| Crystal | Symmetry | Method | Average volume per atom [Å3/atom] |
|---|---|---|---|
| HfNb2 | P-62m | PET-OMat-S (machine-learned potential) | 19.9 |